First-principles data

When CaKCO3F (space group P-6m2) is calculated with GW (G₀W₀@PBE), the calculated Eg is 6.88 eV.

We ran HSE06@PBE on BiK3SbCl9 (space group P3m1) and found that its calculated Eg is 3.41 eV.

When Sb4STe5 (space group Pm) (+1.5% uniaxial deformation along [001]) is calculated with PBE0, the calculated Eg is 1.00 eV.

We ran PBEsol on WNbO5 (space group Amm2) (biaxially strained by +1.2% in the (001) plane) and found that its calculated Eg is 0.00 eV.

When ZrLi8O6 (space group R-3) is calculated with PBEsol, the calculated Eg is 4.96 eV.

When Zn4PbS5 (space group I-4m2) is calculated with PBEsol, the calculated Eg is 1.22 eV.

We ran PBE0@PBE on NbBiLi2O6 (space group R3) (biaxially strained by -1% in the (0001) plane) and found that its calculated Eg is 3.83 eV.

When AlGaInP3 (space group P3m1) ([1-100], [0001] shear strain component = +1.2%) is calculated with HSE06@PBE, the calculated Eg is 1.74 eV.

When PNiSe3 (space group C2/m) (at 4.5 GPa) is calculated with LDA, the calculated Eg is 0.00 eV. In experiments on PNiSe3 (C2/m) at ambient pressure, the optical gap is 1.2 eV.

We ran PBEsol on W4TaCN4 (space group P-6m2) and found that its calculated Eg is 0.00 eV.

When InSc7N8 (space group P2/m) (-3.6% uniaxial deformation along [001]) is calculated with PBE, the calculated Eg is 0.22 eV.

When Pd (space group Fm-3m) is calculated with LDA (VWN), the calculated Eg is 0.00 eV. As measured, Pd (Fm-3m) has a band gap of 0 eV (a metal, no gap).

We ran PBE on Ga3In2AsN4 (space group P1) and found that its calculated Eg is 0.26 eV.

We ran HSE06 on SnMg2S3 (space group Immm) and found that its calculated Eg is 1.42 eV.

When NiPt2Fe3 (space group P4/mmm) is calculated with r2SCAN (remark: not the ground state), the calculated Eg is 0.00 eV.

We ran GW (G₀W₀@PBE) on anatase HfO2 (space group I41/amd) and found that its calculated Eg is 6.35 eV. Measurements on HfO2 (phase not stated) find a band gap of 5.9 eV.